Calculations on Ga4Hf4ScSb (space group No. 59) with r2SCAN meta-GGA yield an elastic shear modulus of 67 GPa and an elastic modulus (E) of 166 GPa.
Calculations on trirutile-type Li2GeF6 with r2SCAN+rVV10 yield an elastic shear modulus of 36 GPa and an elastic modulus (E) of 91 GPa.
With r2SCAN meta-GGA, we obtain for Al3ZnNi2Sc3 (space group No. 174) an elastic shear modulus of 49 GPa and an elastic modulus (E) of 128 GPa.
Calculations on LaO3 (space group No. 63) with r2SCAN meta-GGA yield an elastic shear modulus of 36 GPa and an elastic modulus (E) of 96 GPa.